Calculated properties

| formula | case | functional | remark | result |
|---|---|---|---|---|
| Si(100)-(2×1), with one H on each dimer atom, then modified (H replaced by Br: 6.8 per nm²) | recoil ejection of Br from the surface, kick along the outward normal to the Br atom, which has 1 Br-Si bond to the surface and is outermost, 1.18 nm² cell at 0 K | PBEsol on r2SCAN geometries | the same calculation in r2SCAN missed its lab check on differences between elements' cohesive energies | vertical dissociation energy for removing a neutral bromine atom at fixed geometry 3.74 eV |
| amorphous SiO2 with 4.1 Si-CH3 per nm² | recoil ejection of O from the surface, PKA: O with 2 O–Si bonds to the surface, depth from topmost atom: 1.86 Å, direction: outward normal, cell: 1.45 nm², temperature: 0 K | PBEsol on r2SCAN geometries | not checked against measurements; a learned potential made the glass | vertical dissociation energy for removing a neutral oxygen atom at fixed geometry 9.31 eV |